Computed values

## Sc2MgNb (space group Cmmm, no. 65)
DFT (r2SCAN) results
formation energy: 0.1 eV atom⁻¹

## Zr8Co2Ni (space group C2/m, no. 12)
DFT (r2SCAN) results
formation energy: -0.1 eV atom⁻¹